Computed values

When Li3BIn (Pm-3m) is calculated with MACE-MPA-0 (machine-learned potential), the longitudinal acoustic velocity (polycrystalline average) is 4.114 km s⁻¹, the speed of sound (shear waves, polycrystal) is 2.342 km s⁻¹ and the Debye temperature from elastic wave velocities is 305.5 K.

When HfNb3N4 (Pm-3m) is calculated with MACE-MPA-0 (machine-learned potential), the longitudinal acoustic velocity (polycrystalline average) is 6.540 km s⁻¹, the speed of sound (shear waves, polycrystal) is 2.734 km s⁻¹ and the Debye temperature from elastic wave velocities is 411.3 K.